Simulation summary

clean Ge(100)-p(2×2) (buckled dimers) + 0.8 HF/nm², recoil ejection of F from the surface, kick along the outward normal to the F atom, which has 1 F-Ge bond to the surface and is outermost, 1.28 nm² cell at 0 K, one trajectory after a recoil of 5.239 eV
functional: r²SCAN molecular dynamics
height gained by the fluorine atom after 7.73 fs: 0.53 Å
height gained by the fluorine atom after 16.61 fs: 1.04 Å
height gained by the fluorine atom after 27.11 fs: 1.53 Å
height gained by the fluorine atom after 40.61 fs: 2.04 Å
height gained by the fluorine atom after 55.61 fs: 2.55 Å

(-111) facet of monoclinic HfO2 with an added HF loading of 1.5 per nm² on the formerly bare surface, recoil ejection of F from the surface, kick along the outward normal to the F atom, which has 1 F-Hf bond to the surface and lies 0.07 Å below the highest atom, 1.31 nm² cell at 0 K, one trajectory after a recoil of 8.014 eV
functional: r²SCAN molecular dynamics
height gained by the fluorine atom after 6.14 fs: 0.54 Å
height gained by the fluorine atom after 12.94 fs: 1.07 Å
height gained by the fluorine atom after 19.26 fs: 1.52 Å
height gained by the fluorine atom after 27.61 fs: 2.05 Å
height gained by the fluorine atom after 36.56 fs: 2.58 Å
height gained by the fluorine atom after 45.56 fs: 3.07 Å